Simulation summary

ZrNbV$_{2}$Ge$_{2}$ [P4mm] | DFT (r2SCAN) | bulk elastic modulus: 156 GPa
ScHf5C6 [C2/m] | DFT (r2SCAN) | avg. Bader charge (Sc): 1.73 e | avg. Bader charge (Hf): 2.06 e | avg. Bader charge (C): -2.00 e
Nb$_{4}$GaAlC$_{2}$ [P$\bar{6}$m2] | DFT (r2SCAN) | bulk elastic modulus: 187 GPa
Na2PmHoS4 [P2/m] | DFT (r2SCAN) | energy offset between the first and second valence bands: 0.00 eV
TaZn$_{7}$ [Fm$\bar{3}$m] | DFT (r2SCAN) | stiffness matrix element C$_{11}$: 135 GPa | stiffness matrix element C$_{12}$: 101 GPa | stiffness matrix element C$_{44}$: 69.6 GPa
BaNiHfS$_{3}$ [Cmcm] | DFT (r2SCAN) | average volume of barium atoms by Bader partitioning: 24.6 Å³ | average volume of nickel atoms by Bader partitioning: 12.4 Å³ | average volume of hafnium atoms by Bader partitioning: 12.5 Å³ | average volume of sulfur atoms by Bader partitioning: 24.3 Å³
Y$_{2}$NiIn$_{3}$ [Pmm2] | DFT (r2SCAN) | optical reflectivity R at 450 nm: 45 % | optical reflectivity R at 550 nm: 50 % | optical reflectivity R at 633 nm: 54 % | optical reflectivity R at 650 nm: 55 %
AgCu$_{2}$SbTe$_{4}$ [I$\bar{4}$2m] | r²SCAN+rVV10 | ħω_p: 1.14 eV | square root of the mean-square Fermi velocity: 3.41 ×10⁵ m/s | bulk resistivity × electron mean free path: 134 ×10⁻¹⁶ Ω m² | minimum plasma frequency: 1.12 eV | largest intraband plasma frequency: 1.15 eV | ρ × λ (best axis): 134 ×10⁻¹⁶ Ω m²
Sc$_{8}$PdZn$_{2}$ [C2/m] | DFT (r2SCAN) | first-neighbor distance r(Sc–Zn): 2.67 angstrom | first-neighbor distance r(Sc–Pd): 2.74 angstrom
Ta$_{2}$Fe$_{3}$Rh [P6$_{3}$/mmc] | DFT (r2SCAN) | spectral extent of optical hyperbolicity: 0.00 eV | mean imaginary part of the interband dielectric function from 800 to 2500 nm: 64
Sc$_{7}$Co$_{2}$S$_{2}$ [Imm2] | DFT (r2SCAN) | interband contribution to ε$_{2}$ at 3 eV: 11 | interband contribution to ε$_{2}$ at 5 eV: 7.3
Rh$_{2}$PdAl$_{8}$ [P$\bar{1}$] | DFT (r2SCAN) | atomic volume: 15 A^3/atom